## H_i in a melt-quenched a-InGaZnO4 model, dT/dt = -3 K/ps during the quench, averaged over all O with 2 Ga and 2 Zn nearest neighbours
DFT (r2SCAN) results
remark: a learned potential made the glass; not checked against measurements
energy relative to the average O site (charge +1): 0.22 eV